When TaGe2 (P6222) is calculated with the bands' velocities (r²SCAN, with PBEsol's spin-orbit correction), the plasma energy ħω_p (r2SCAN) is 3.80 eV.

When Sn2Te2Se (R-3m, rhombohedral) is calculated with the bands' velocities (r²SCAN, with PBEsol's spin-orbit correction), the plasma energy ħω_p (r2SCAN) is 2.93 eV.

We ran DFT (r2SCAN) on V4BC2 (Cmcm, orthorhombic) and found that its plasma energy ħω_p (r2SCAN) is 2.65 eV, its 300 K resistivity of 8-nm-wide square nanowires calculated with the r²SCAN functional is 64.0 μΩ-cm, its electrical resistivity due to phonon scattering at 77 K, calculated with Ziman's formula and the r2SCAN functional is 6.76 μΩ-cm, its Drude relaxation time at 300 K is 10.9 fs, its phonon-limited (1/ρ)(dρ/dT) at T = 300 K from r2SCAN is 0.423 % per K and its maximum-to-minimum directional resistivity ratio from the r²SCAN functional is 1.53.

When Ni5SbTe2 (I4/mmm, tetragonal) is calculated with DFT (r2SCAN), the plasma energy ħω_p (r2SCAN) is 3.83 eV, the 300 K resistivity of 8-nm-wide square nanowires calculated with the r²SCAN functional is 26.7 μΩ-cm, the electrical resistivity due to phonon scattering at 77 K, calculated with Ziman's formula and the r2SCAN functional is 5.22 μΩ-cm, the Drude momentum relaxation time at T = 300 K calculated with r²SCAN is 11.5 fs, the phonon-limited (1/ρ)(dρ/dT) at T = 300 K from r2SCAN is 0.354 % per K and the maximum-to-minimum directional resistivity ratio from the r²SCAN functional is 10.98.

We ran the bands' velocities (r²SCAN, with PBEsol's spin-orbit correction) on TaW7 (P4/mmm, tetragonal) and found that its plasma energy ħω_p (r2SCAN) is 5.82 eV.

When La3Ta2N6 (I4/mmm) is calculated with DFT (r2SCAN), the plasma energy ħω_p (r2SCAN) is 2.83 eV, the 300 K resistivity of 8-nm-wide square nanowires calculated with the r²SCAN functional is 49.6 μΩ-cm, the electrical resistivity due to phonon scattering at 77 K, calculated with Ziman's formula and the r2SCAN functional is 5.67 μΩ-cm, the Drude momentum relaxation time at T = 300 K calculated with r²SCAN is 11.9 fs, the phonon-limited (1/ρ)(dρ/dT) at T = 300 K from r2SCAN is 0.423 % per K and the electrical resistivity anisotropy ratio (max/min) is 111.27.